Computed values

Compound	Space group	Case	Functional	Remark	Energy of substitution [eV]
ICl	Cm	Br(Cl) (2-fold site), substituted fraction x = 1/16	r²SCAN+D3(BJ)	-	0.06
ScNi2B	P3_212	Co(Ni), substituted fraction x = 1/18	r²SCAN+rVV10	-	0.40
ZrSe2	P6_3/mmc	Sb(Se) (site 2 of 2), substituted fraction x = 1/24	MACE-MPA-0+D3(BJ) (machine-learned potential)	-	1.68
Sc2Pt5Ge	Pbam	Lu(Sc), substituted fraction x = 1/8	r²SCAN+D3(BJ)	-	0.11
β-HgS	F-43m	Pb substituting for Hg, 1 in 16	PBEsol	doubtful: it includes the strain energy of another functional's geometry	-0.05
hexagonal-diamond Ge	P63/mmc	Cl substituting for Ge, 1 in 36	PBEsol	-	1.40
Ir3Pt	P4/mmm	Ni(Pt), substituted fraction x = 1/8	r²SCAN+rVV10	-	0.04
Y2Co4GaGe3	P-4m2	Si(Ga), substituted fraction x = 1/4	HSE06	-	-0.78
C40 CrSi2	P6_222	Y(Cr), substituted fraction x = 1/9	r2SCAN	doubtful	3.57
Hf2S3Se	-	Te substituting for Se in a sheet, 1 in 6	PBEsol	-	0.87
AlB2-type MnB2	P6/mmm	V substituting for Mn, 1 in 8	PBEsol	-	-0.89
Nb3Al2C	P4_132	Ca(Nb), substituted fraction x = 1/12	PET-OMat-S (machine-learned potential)	-	2.35
InGa5P4As2	C222	Sn(Ga) (site 1 of 3), substituted fraction x = 1/10	vdW-DF2	doubtful: it includes the strain energy of another functional's geometry	1.36
lautite (CuAsS)	-	N(S), substituted fraction x = 1/8	r2SCAN	-	1.97
Ta2Co	I4/mcm	Hf(Ta), substituted fraction x = 1/16	HSE06	-	0.24
Cu2GeS3	Cmc2_1	Sn(Ge), substituted fraction x = 1/6	r2SCAN	-	0.05
rock-salt CdSe	-	I(Se), substituted fraction x = 1/16	PBEsol	-	-0.24
TiNb2	I4/mmm	Zr(Ti), substituted fraction x = 1/9	r2SCAN	-	0.10
RbCoCl3	P6_3/mmc	Bi(Co), substituted fraction x = 1/6	r2SCAN	doubtful: it includes the strain energy of another functional's geometry	0.70
As2Te3	P-1	P substituting for As (3-fold site), 1 in 20	HSE06+D3(BJ)	doubtful: it includes the strain energy of another functional's geometry	0.38
Pd5InGe	P4/mmm	Ag(Pd) (12-fold site), substituted fraction x = 1/20	PBEsol	-	0.24
CaSiN2	Pna2_1	P(N) (site 1 of 2), substituted fraction x = 1/16	SevenNet-l3i5+D3(BJ) (machine-learned potential)	-	2.75
NaLiY2F8	Cmcm	Cl(F) (next to 1 Na and 2 Y), substituted fraction x = 1/16	SevenNet-l3i5 (machine-learned potential)	-	2.93
Pb3S2Te	P-1	Sb(Te), substituted fraction x = 1/4	r2SCAN	doubtful	1.52
pseudowollastonite-type SrSiO3	-	Ba(Sr) (site 1 of 2), substituted fraction x = 1/6	r²SCAN+D3(BJ)-ATM	doubtful: it includes the strain energy of another functional's geometry	0.28
Sb2CrS6	P-1	P substituting for S (next to 1 Cr and 2 Sb), 1 in 24	PET-OMat-S (machine-learned potential)	doubtful: it includes the strain energy of another functional's geometry	1.26
Cs2ZnP2Se6	P-1	I(Se) (site 1 of 6), substituted fraction x = 1/24	r2SCAN	doubtful: it includes the strain energy of another functional's geometry	0.26
Mg10LaPd2	Fmmm	Ba(La), substituted fraction x = 1/4	PBEsol	-	0.28
B5N4P	Imm2	O substituting for N (site 2 of 2), 1 in 20	PBEsol	-	1.15
AgAlO2	P6_3/mmc	Pb(Ag), substituted fraction x = 1/8	vdW-DF3-opt2	-	0.35
TiFe4In	F-43m	Sc(Ti), substituted fraction x = 1/4	PBEsol	doubtful	-0.01
chalcopyrite AgGaSe2	-	Co(Ag), substituted fraction x = 1/8	PBEsol	-	1.04